the transition state of the gas-phase protolysis TiI4 + (CH3)3CNH2 → Ti((CH3)3CNH)I3 + HI, singlet path
functional: ωB97X-D3(BJ)
interatomic distance R(Ti-I) of the cleaving bond: 3.86 Å
breaking-bond Ti-I MBO: 0.16
interatomic distance R(H-N) of the cleaving bond: 1.38 Å
breaking-bond H-N MBO: 0.27
Ti···N separation in the nascent bond: 1.93 Å
MBO(Ti···N) for the bond being formed: 0.96

an intermediate of the gas-phase ligand exchange TiI4 + Al(CH3)3 → Ti(CH3)I3 + Al(CH3)2I, singlet, with both the old and the new bonds
functional: ωB97X-D3(BJ)
d(Ti–I) for the bond broken by the reaction: 2.84 Å
MBO of the Ti–I bond that breaks in the reaction: 0.66
d(Al–C) for the bond broken by the reaction: 2.00 Å
MBO of the Al–C bond that breaks in the reaction: 0.76
distance between the Ti and C atoms that become bonded in the reaction: 2.49 Å
Mayer bond order (MBO) of the Ti–C bond created during the reaction: 0.46

TiI4 + Si2Cl6 → Ti(SiCl3)I3 + SiCl3I silylation transition state in the gas phase, singlet path
functional: ωB97X-D3(BJ)
interatomic distance R(Ti-I) of the cleaving bond: 2.75 Å
breaking-bond Ti-I MBO: 0.69
breaking Si-Si bond distance: 2.73 Å
Mayer bond-order index for the dissociating Si-Si bond: 0.46
Ti···Si separation in the nascent bond: 2.81 Å
MBO(Ti···Si) for the bond being formed: 0.39

reaction of TiI4 with SiH2Cl2 to form Ti(SiHCl2)I3 and HI in the gas phase
functional: ωB97X-D3(BJ)
length of the first reactant's titanium–iodine bond undergoing reaction: 2.49 Å
Ti–I Mayer bond order in the first reactant (reacting bond): 1.33
Hirshfeld charge of Ti in the first reactant: 0.17 e
H–Si bond length (reacting bond, second reactant): 1.47 Å
H-Si Mayer BO (reacting bond, reactant 2): 0.94

reaction of TiI4 with SiHCl3 to form Ti(SiCl3)I3 and HI in the gas phase
functional: ωB97X-D3(BJ)
length of the first reactant's titanium–iodine bond undergoing reaction: 2.49 Å
Ti–I Mayer bond order in the first reactant (reacting bond): 1.33
Hirshfeld charge of Ti in the first reactant: 0.17 e
H–Si bond length (reacting bond, second reactant): 1.47 Å
H-Si Mayer BO (reacting bond, reactant 2): 0.94

gaseous TiI2⁻, quartet, anion of: titanium diiodide
functional: ωB97X-D3(BJ)
remark: a ground state's spin is unsure
Ti–I distance (center to ligand): 2.715 Å
bond angle ∠(I–Ti–I): 180 °

TiI4 + Si2H6 → Ti(SiH3)I3 + SiH3I silylation transition state in the gas phase, singlet path
functional: ωB97X-D3(BJ)
interatomic distance R(Ti-I) of the cleaving bond: 2.72 Å
breaking-bond Ti-I MBO: 0.73
breaking Si-Si bond distance: 2.73 Å
Mayer bond-order index for the dissociating Si-Si bond: 0.34
Ti···Si separation in the nascent bond: 2.51 Å
MBO(Ti···Si) for the bond being formed: 0.77

gas-phase protonolysis TS for TiI4 + N2H4 → Ti(NH2NH)I3 + HI, singlet path, step 1 of 2
functional: ωB97X-D3(BJ)
d(Ti–I) for the bond broken by the reaction: 4.29 Å
MBO of the Ti–I bond that breaks in the reaction: 0.05
d(H–N) for the bond broken by the reaction: 1.07 Å
MBO of the H–N bond that breaks in the reaction: 0.78
distance between the Ti and N atoms that become bonded in the reaction: 2.05 Å
Mayer bond order (MBO) of the Ti–N bond created during the reaction: 1.26